1. α-cristobalite SiO2(101) with 4.9 single silanols per nm², band of the O-H stretch of hydrogen-bonded OH bonded to Ge (mixed with the O-H stretch of hydrogen-bonded OH bonded to Si; the lower in wavenumber of 2 such; one mode per cell) at the reacting site before the step Ge-O-H* + HfCl4 → Ge-O-HfCl3* + HCl (earlier: GeCl4 binds at O-H and loses Cl as HCl, then H2O replaces the grafted group's Cl with OH, releasing HCl (three times)), 1.6 nm² cell: DFT-PBEsol (remark: not checked against measurements; rough, from few k-points) integrated IR absorption intensity per cell, summed over both in-plane polarisations 540 km/mol